Computed values

Ni3Pd2AuSe8 (space group R3m); r²SCAN; Ni 3d partial density of states at the Fermi level per eV per Ni atom 0.43; Pd 4d partial density of states at the Fermi level per eV per Pd atom 0.32; Au 5d partial density of states at the Fermi level per eV per Au atom 0.22; Se 4p partial density of states at the Fermi level per eV per Se atom 0.44
orthorhombic AgIn2SbTe2 (space group Cmc21); r²SCAN+rVV10; hole mass parallel to the c-axis 0.28 m0; b-axis hole effective mass 0.92 m0; m*h,a 7.8 m0